HSE06 hybrid DFT run on RuIrNi3Al5 (space group Cm) finished: mean density of states in a window of roughly ±0.2 eV centred on E_F = 0.339 states/eV per atom
SevenNet-0 (machine-learned potential) run on Nb2Cr4Mo3 (space group P-3m1) finished: lowest optical phonon frequency at Γ (imaginary shown as negative) = 85.53 1/cm